First-principles data

Compound & Symmetry & System & Functional & Remark & Result \\
\hline
GaAlBi2 & Cm & - & MACE-MPA-0 (machine-learned potential) & - & K$_0$ 44 GPa \\
orthorhombic PbSi$_3$CGe$_3$ & Pmm2 & - & GGA-PBEsol & - & volume per atom 19.4 Å³ per atom \\
trigonal Zn$_4$Cd$_3$MgO$_8$ & P3m1 & +1% uniaxial strain along [0001] & GGA-PBE & - & strain energy 0.534 meV per atom; longitudinal stress in uniaxial tension (+) or compression (−) 1.303 GPa \\
CuBiAsCl & P3m1 & - & LDA & - & volume per atom 25.9 Å³ per atom \\
monoclinic ordered Ge$_{2.5}$Sn$_{0.5}$N$_4$ & Pm & - & GGA-PBE & - & density 5.222 g/cc; nearest-neighbor distance averaged over all atoms 1.873 Å; unit-cell parameter a 8.215 Å; b-axis lattice constant 3.176 Å; c-axis length 8.298 Å; lattice angle β of the conventional cell 119.3 deg \\
orthorhombic HfMgB$_4$ & Pmmm & - & SevenNet-0 (machine-learned potential) & - & K$_0$ 184 GPa \\
monoclinic Al$_2$Ga$_6$N$_7$P & Cm & - & GGA-PBE & - & E$_{form}$ -0.54 eV per atom \\
Sc2InAlN4 & Pmmm & -0.75% biaxial strain in the (001) plane & mBJ & - & theoretical min. direct gap 1.838 eV \\
Cs2Zn2Cl3Br3 & P-6m2 & - & GGA-PBE & doubtful & hole effective mass m$_h$* harmonically averaged over directions 1.068 m0 \\
NiO$_8$Cl$_2$ & - & 2D sheet, +1% biaxial strain in its plane & MACE-MPA-0 (machine-learned potential) & - & strain energy 0.594 meV per atom; average in-plane stress σ$_{2D}$ (+ tensile, − compressive) 0.512 N/m \\
orthorhombic AlGa$_2$SbAs$_2$ & Imm2 & - & PBEsol+D3 & doubtful: the gap is so narrow that the bands may be inverted & hole effective mass m$_h$* harmonically averaged over directions 0.051 m0 \\
orthorhombic ZrPbO$_3$ & Pnma & - & LDA & doubtful: it includes the strain energy of another functional's geometry & E$_{form}$ -2.79 eV per atom \\
inverse perovskite InSc$_3$N & - & - & LDA & - & E$_{form}$ -1.37 eV per atom \\
trigonal AlGa$_5$Sb$_6$ & P3m1 & at 3 GPa & GGA-PBE & doubtful: the gap is so narrow that the bands may be inverted & effective mass of electrons 0.02 m0 \\
monoclinic GaAgSSe & Pc & P1 order with 50% unlike pairs & r²SCAN & doubtful: it includes the strain energy of another functional's geometry & E$_{form}$ -0.57 eV per atom \\
monoclinic Hf$_3$W$_4$Si$_5$ & Cm & +0.75% biaxial strain in the (001) plane & GGA-PBE & - & theoretical E$_{gap}$ 0.00 eV \\